Calculated properties

compound; case; theory; remark; relative energy of the initial configuration (zero: neutral passivated defect alone + gaseous HCl) [eV]; transition-state energy E_TS referenced to the isolated neutral passivated dangling bond and HCl(g) [eV]; final-state energy minus the summed energies of the separate neutral passivated site and gas-phase HCl molecule [eV]; ΔE(∞), reactants and products each at infinite separation [eV]
undercoordinated Si atom with three C neighbours near the interface of 4H-SiC/SiO2 on the polar faces of the 4H-SiC; 0.8 Å into the 4H-SiC from interface 1, the Si face, (0001), of 4H-SiC against SiO2, total charge 0, reaction: Si-H + HCl → Si-Cl + H2; r2SCAN+rVV10; "one path at one site in one model; not checked against measurements"; 0.12; 1.51; 0.30; 0.33